InGaZnO4 in the amorphous state, O atom (bonded to 2 In and 1 Ga at 1.93 to 2.19 Å), undefected host, quenched structure no. 4
functional: LAK on r2SCAN geometries
remark: such values missed their lab check; a learned potential made the glass
quadrupole coupling C_Q of ¹⁷O: 3.87 MHz